First-principles data

Crystal & Symmetry & Functional & Formation energy [eV/atom] \\
\hline
In2Al2As3P & Pm & PET-MAD-S 1.6 (machine-learned potential) & -0.50 \\